We ran HSE06 on palladium on the aluminum site in α-Al<sub>2</sub>O<sub>3</sub> [R-3c] (q = 0, S = 1/2, approximately C1 symmetry) and found that its summed spin population Σρ(Al) is 0.00 electrons, its summed spin population Σρ(O) is 0.38 electrons and its summed spin population Σρ(Pd) is 0.62 electrons.
We ran PBEsol on HSE06 geometries on a pair made of hafnium on the aluminum site and titanium on the aluminum site in wurtzite AlN (q = 0, S = 1, approximate C1 symmetry) and found that its summed spin population Σρ(Al) is 0.23 electrons, its summed spin population Σρ(Hf) is 0.29 electrons, its summed spin population Σρ(N) is 0.38 electrons and its summed spin population Σρ(Ti) is 1.10 electrons.